Calculated properties

Compound; System; Functional; Remark; Result
a-InGaZnO (In:Ga:Zn = 5:1:6); "Zn atom (with a share of the trapped electrons; neighbours O at 1.98, 2.00 and 2.00 Å; nearest metal Zn at 2.58 Å; 1.64 Å from the defect) at an O vacancy (charge 0; the missing O was bonded to 4 Zn; nearest metals Zn at 1.6 Å, Zn at 1.6 Å, Zn at 1.7 Å, Zn at 2.1 Å and Ga at 3.5 Å)"; r²SCAN ΔSCF; "not checked against measurements; a learned potential made the glass"; ΔBE(Zn 2p) relative to the Zn mean in the defect-free film 0.01 eV
amorphous In-Ga-Zn oxide (In:Ga:Zn = 1:3:6); metal with a share of the trapped electrons at an O vacancy (charge 0); r²SCAN ΔSCF; "not checked against measurements; a learned potential made the glass; some sites may ionize in a larger cell; some sites include a lasting rearrangement of the glass"; "Zn 2p core-level shift (CLS) from the mean Zn 2p BE of the defect-free film, maximum across the 24 sites that are Zn 0.44 eV; 1σ width of the Zn 2p core-level shift (CLS) distribution for the 24 sites where that species is Zn 0.24 eV"
amorphous HfO2 on amorphous In3GaZn2O8; "Zn atom (bonded to 4 O at 1.96 to 2.08 Å; 2.0 Å from the defect's centre; 0.1 Å into the amorphous In3GaZn2O8 from the interface) at an O vacancy (charge +2; 0.4 Å into the amorphous HfO2 from the interface) in a stack"; r²SCAN ΔSCF on HSE06 geometries; "atoms' shifts narrowly missed their lab check; one small model of the interface; includes a wider rearrangement of the stack; atoms move off their sites"; Zn 2p BE shift (reference: mean peak position inside the amorphous In₃GaZn₂O₈, defect absent) 0.68 eV
amorphous indium zinc oxide with an atomic In:Zn ratio of 1:3; nearest metal to an H on metal at an O vacancy holding two H (charge 0); LAK ΔSCF on r²SCAN geometries; "not checked against measurements; a learned potential made the glass; some sites include a lasting rearrangement of the glass"; "average Zn 2p binding energy shift for 11 sites occupied by Zn, with respect to the Zn average in the defect-free film 0.14 eV; minimum Zn 2p core-level binding-energy shift over 11 Zn sites (relative to the Zn mean in the defect-free film) -0.37 eV; Zn 2p core-level shift (CLS) from the mean Zn 2p BE of the defect-free film, maximum across the 11 sites that are Zn 0.47 eV; 1σ width of the Zn 2p core-level shift (CLS) distribution for the 11 sites where that species is Zn 0.22 eV"